DFT results

intermetallic YCo₂Sn [#139], cell parameters taken from YRh₂Sn by DFT-r2SCAN => N(E) within ~0.2 eV of EF 1.040 states/eV per atom, Fermi-surface average of vF 2.525 10⁵ m/s, spin polarization near the Fermi level -60.65 %, largest atomic spin magnetic moment 1.555 μ_B
ZrTi₂CuO (zirconium titanium copper oxide) [#140], cell parameters taken from ZrTi₂PdO by DFT-r2SCAN => N(E) within ~0.2 eV of EF 0.878 states/eV per atom
AuInSe₂ (gold indium selenide) [#160], cell parameters taken from TlInSe₂ by DFT-r2SCAN => N(E) within ~0.2 eV of EF 0.313 states/eV per atom
intermetallic Rh₂Pd₃ [#139], cell parameters taken from Rh₂Ni₃ by DFT-PBEsol => N(E) within ~0.2 eV of EF 1.270 states/eV per atom
SnCd₄SSe₄ [#160] by rVV10 => N(E) within ~0.2 eV of EF 0.119 states/eV per atom
HfSe (hafnium selenide) [#187], cell parameters taken from TiSe by DFT-HSE06 => N(E) within ~0.2 eV of EF 0.059 states/eV per atom
SrNiAgGa [R3m] by LDA (VWN) => N(E) within ~0.2 eV of EF 0.546 states/eV per atom, Fermi-surface average of vF 5.838 10⁵ m/s
intermetallic Ti₂Au₃ [#129] by DFT-PBEsol => N(E) within ~0.2 eV of EF 0.577 states/eV per atom, spin polarization near the Fermi level 17.68 %, Voigt–Reuss–Hill shear modulus 58.13 GPa, E_VRH 156.6 GPa, second-order elastic constant C11 197.7 GPa, second-order elastic constant C12 171.9 GPa